Computed values

| compound | symmetry | case | functional | remark | result |
|---|---|---|---|---|---|
| PtCu2 | P-3m1, no. 164 | - | PBE | - | density of states within about 0.2 eV of the Fermi level 0.357 states/eV per atom; mean Fermi velocity 8.172 10⁵ m/s |
| Mn2AlGa2 | Cmmm, no. 65 | - | PBE | - | density of states within about 0.2 eV of the Fermi level 0.609 states/eV per atom; spin polarisation near the Fermi level -27.00 %; largest spin moment on one atom 2.632 μB |
| hafnium lead carbide | P63/mmc, no. 194 | in the unit cell of Hf2InC | PBEsol | - | density of states within about 0.2 eV of the Fermi level 0.420 states/eV per atom |
| cubic perovskite strontium molybdenum trioxide | - | - | PBE | - | density of states within about 0.2 eV of the Fermi level 0.379 states/eV per atom |
| metallic silver | R-3m, no. 166 | ε_[1-100] = +1.5%, uniaxial | r2SCAN | - | density of states within about 0.2 eV of the Fermi level 0.267 states/eV per atom; mean Fermi velocity 13.98 10⁵ m/s; uniaxial stress, positive in tension 1.279 GPa |
| PdIn3 | Pm-3m | - | PBE | doubtful | density of states within about 0.2 eV of the Fermi level 0.341 states/eV per atom; mean Fermi velocity 10.97 10⁵ m/s |
| FeCrO4 | - | sheet, -3% uniaxial strain in its plane, at right angles to a shortest lattice vector | PBEsol | - | density of states within about 0.2 eV of the Fermi level 1.101 states/eV per atom; spin polarisation near the Fermi level -22.48 %; largest spin moment on one atom 1.912 μB; energy relative to the unstrained cell 6.716 meV/atom; uniaxial stress, positive in tension -2.940 N/m |
| Si5C4Ge | R3m | - | LDA | - | density of states within about 0.2 eV of the Fermi level 0.209 states/eV per atom |